Simulation summary

Calculations on a Si atom (bonded to 4 N at 1.67 to 1.86 Å; 1.7 Å from the defect's centre; 1.5 Å into the amorphous Si3N4 from the interface) at an N dangling bond (backed by two Si) (charge 0; spin moment 1 μB; 0.8 Å into the amorphous Si3N4 from the interface) in a stack of Si3N4 layer on the (111) surface of silicon with PBEsol ΔSCF on HSE06 geometries (remark: atoms' shifts narrowly missed their lab check; one small model of the interface; not converged with the cell's size; the frozen core made Si's shifts 12% too large in test molecules; includes this model's interface dipole) yield an initial-state term of the Si 2p XPS chemical shift, measured from the mean peak position within the Si layer of the defect-free model of 0.96 eV. Calculations on a Si atom (bonded to 3 O at 1.65 to 1.68 Å; 1.6 Å from the defect's centre; 3.3 Å into the amorphous SiO2 from the interface) at an O vacancy (charge -1; spin moment 1 μB; 3.1 Å into the amorphous SiO2 from the interface) in a stack of a-HfO2/a-SiO2 stack with PBEsol ΔSCF on HSE06 geometries (remark: atoms' shifts narrowly missed their lab check; one small model of the interface; the frozen core made Si's shifts 12% too large in test molecules) yield an initial-state component of the Si 2p binding-energy shift, referenced to the average peak position inside the pristine a-SiO2 of -1.23 eV and a final-state term in ΔE_B(Si 2p), taking the interior mean of the defect-free amorphous SiO2 as zero of -0.91 eV.